First-principles data

At the rev-vdW-DF2 level, Si-terminated C54-TiSi<sub>2</sub>(111) with one outermost-layer Si atom replaced by O (axes a < b < c, O relaxes off the site) (remark: this method missed its lab check on pure metals; the clean surface is partly reconstructed) shows a substitution energy (O taken from gaseous H2O minus H2, Si returned to solid Si) of -0.92 eV and a segregation energy (from the like site 4.4 Å deep, negative if this site is favored) of -2.51 eV. According to ωB97M-V//ωB97X-D3(BJ), polar dissociation of Si<sub>2</sub>F<sub>6</sub>(g) to SiF<sub>3</sub>⁺ + SiF<sub>3</sub>⁻ by electron collision (parent molecule: hexafluorodisilane) (remark: not checked against measurements) has a thermochemical threshold energy at 0 K of 10.20 eV. At the DFT-r2SCAN level, Zn-site Ag complexed with a H interstitial in ZnO (charge 0, Cs symmetry, atom: the defect's H, with 1 O and 1 Ag as neighbours) shows a bond angle O-H-Ag of 172 degrees. At the G0W0@r2SCAN + r2SCAN relaxation energies level, Mg-site Pt in MgO (remark: spin-orbit coupling matters here, and is left out; less sure for a partly filled d or f shell; the host's gap may be too narrow; not converged with the cell's size; not checked against measurements) shows a transition level above valence band (-1/-2) of 6.18 eV. According to DFT-PBEsol, MoSi2-type Zr2Pd [I4/mmm] (r2SCAN structure) has a product ρλ of resistivity and mean free path (constant mean free path, along a) of 12.3 ×10⁻¹⁶ Ω m², a product ρλ of resistivity and mean free path (constant mean free path, along c) of 13.5 ×10⁻¹⁶ Ω m² and a product ρλ of resistivity and mean free path (constant mean free path, from the conductivity's mean over directions) of 12.7 ×10⁻¹⁶ Ω m². According to r2SCAN ΔSCF on HSE06 geometries, a Hf atom (bonded to 8 O at 2.03 to 2.78 Å; 3.4 Å into the amorphous HfO2 from the interface) in a stack of HfO2 on In-terminated InP(001) (remark: atoms' shifts narrowly missed their lab check; one small model of the interface; the frozen core made Hf's shifts 21% too large in test molecules) has a core-level Hf 4f binding-energy shift (relative to the mean line inside the amorphous HfO2) of -0.04 eV. According to PBEsol on HSE06 geometries, a substitutional B atom complexed with a substitutional S atom in Si (charge 0, spin 1/2, about C3v symmetry, nucleus: Si with 4 Si at 2.35 to 2.36 Å, 3.41 Å from the atom with the most spin, mean of 3 alike) (remark: probably depends on the cell's size; the isotropic part lacks core polarization) has an isotropic ²⁹Si hyperfine coupling a of -23.0 MHz and an axial ²⁹Si hyperfine coupling b (A∥ = a + 2b) of -1.36 MHz. According to HISS, a stack of nitrided SiO2 on Si(110) (interface 2) (remark: one small model of the interface; the same calculation in HSE06 missed its lab check) has a valence band offset (VBM of Si less that of amorphous SiO2) of 4.14 eV and a conduction band offset (CBM of amorphous SiO2 less that of Si) of 2.99 eV. At the r2SCAN+SOC level, Zr<sub>2</sub>Au [I4/mmm] (r2SCAN structure) (remark: the lattice has imaginary phonons at 295 K in one or more functionals) shows a mean Fermi velocity of 5.20 ×10⁵ m/s. At the optB88-vdW//rev-vdW-DF2 level, Zn(C2H5)(acac) adsorbed on Rh(111) (acac: acetylacetonate) (remark: the same calculation in rev-vdW-DF2 missed its lab check on binding energies) shows a harmonic free energy of adsorption at 10 Pa (200 °C) of -0.85 eV, a harmonic free energy of adsorption at 10 Pa (300 °C) of -0.53 eV and a harmonic free energy of adsorption at 10 Pa (400 °C) of -0.20 eV. According to r2SCAN molecular dynamics, one impact of a neutral 5 eV Cl atom on bare m-HfO<sub>2</sub>(-111) surface (incident along the normal, aimed at a point 0.1 Å from the highest Hf atom, on a line that passes 1.69 Å from O at the top and 0.10 Å from Hf 0.9 Å below the top, slab at 0 K, depths below the host's highest atom, negative above it) (remark: one trajectory, not a mean) has a distance from the projectile to its nearest atom (at 72.9 fs) of 2.41 Å, a distance from the projectile to its nearest atom (at 90.2 fs) of 2.77 Å and a distance from the projectile to its nearest atom (at 109.6 fs) of 3.36 Å. At the harmonic transition-state theory on RPBE//rev-vdW-DF2 level, the reaction Al(Me-amd)I2* → AlI2* + Me-amd* on Al/Ir-terminated IrAl(110) (Me-amd: N,N'-dimethylacetamidinate) (remark: an adsorbate has partly split) shows a log10 of the forward rate constant in s⁻¹ (200 °C) of 10.9, a log10 of the forward rate constant in s⁻¹ (300 °C) of 11.3 and a log10 of the forward rate constant in s⁻¹ (400 °C) of 11.5.